Computed values

At the TM level, Rh4MgSr2As3 (space group C222) shows a DOS near EF (about ±0.4 eV) of 0.558 states/eV per atom. At the HSE06 level, a neutral Au vacancy in Mg3AuN (space group Pm-3m) (40-atom cell) shows a DOS near EF (about ±0.4 eV) of 0.269 states/eV per atom.